formula; symmetry; system; functional; remark; result; lab value
Ge₃N₄; P31c; -; LDA; -; "lattice parameter a 8.165 angstrom; lattice constant c 5.903 angstrom; ρ_calc 5.338 g/cm3; mean NN distance 1.821 angstrom; shortest center-to-vertex distance in the N coordination polyhedron 1.814 angstrom; longest N bond length in the first coordination shell 1.838 angstrom"; a = 8.202, c = 5.941 Å (α), density 5.25 g/cm³ (α)
BaZrO₃; I4/m; -; LDA+U; -; orientationally averaged effective hole mass (harmonic average) 2.165 m_e; -
TaNbO₅; P2/m; +2.25% biaxial strain parallel to (001); GLLB-SC; -; CBM effective mass 1.59 m_e; -
ZnSnO₂; P4mm; at 2 GPa; PET-OMat-S+D3(BJ) (machine-learned potential); -; atomic volume 15 Å3/atom; -
Ge2S3Se; -; sheet; PBE; -; calculated electronic band gap 0.2 eV; -
Al₂NP; R3m; +1.5% biaxial strain in (0001), no Poisson relaxation; PBE; -; "mean NN distance 2.056 angstrom; shortest center-to-vertex distance in the N coordination polyhedron 1.918 angstrom; longest N bond length in the first coordination shell 2.108 angstrom"; -
Ru₂CuAl; Pmn2₁; -; r2SCAN; -; calculated electronic band gap 0.0 eV; -
CoCuIn2; P4/mmm; -; PBEsol; not the ground state; net spin moment 0.2 μB per atom; -